Simulation summary

bare W(110) surface, reaction Si(nPr)(OMe)3 → C6H15O3Si* + H* (by C-H scission; Si(nPr)(OMe)3 = trimethoxy(propyl)silane), 1.13 nm² surface unit cell / r2SCAN+rVV10 / net Bader charge of the reacting W atom at the TS: 0.19 e / net Bader charge of the reacting C atom at the TS: 0.30 e / net Bader charge of the reacting H atom at the TS: -0.18 e